K₃LaP₂S₈ (P2₁/c); r2SCAN+rVV10; nearest neighbours (P–S) 2.00 Å; nearest neighbours (La–S) 2.90 Å; nearest neighbours (K–S) 3.11 Å